First-principles data

ZnAu [#157], (2-1-11) facet by r²SCAN -> E_surf 0.94 J/m2
Be4SiN4 [Cm], (010) surface by r²SCAN -> E_surf 2.16 J/m2
ordered Sr0.5Ca0.5AuAs [#189], (20-21) facet by r2SCAN+rVV10 -> E_surf 0.87 J/m2
TcMn2Fe [Pmmm], (100) surface by r²SCAN -> E_surf 2.29 J/m2